Formula, System, Method, Remark, Energy relative to the polar o-phase (Pca2_1) film [meV per formula unit]
tetragonal (P42/nmc) HfO₂:Y with Y at a cation-site fraction of 6.25% and compensating V_O at an O-site fraction of 1.56%, "clamped to the polar phase's (001) plane at -2% biaxial strain, in its own lowest orientation, one quasi-random Hf30Y2O63 cell", r2SCAN, the same calculation in r2SCAN+rVV10 missed its lab check, 39.7